DFT results

DFT (LDA) gives a neutral Va_Sn center (site 1 of 3) in PbSn₃S₄ in Pm, monoclinic (32-atom supercell, elemental reference states) (remark: doubtful: it includes the strain energy of another functional's geometry) an E_form of 2.38 eV.

DFT-r2SCAN gives Ru11Rh3 in P3m1 a density of electronic states g(E) within roughly 0.4 eV on either side of the Fermi level of 0.918 states/eV per atom.

DFT-r2SCAN gives a Bi_Ti center in B11 TiAu in P4/nmm, tetragonal (sublattice concentration 1/16) a substitutional energy of 1.94 eV.

DFT-PBEsol predicts that the disodium peroxide (010) surface in Immm, orthorhombic (9.7 Å thick film) has a γ_surf of 0.50 J m-2.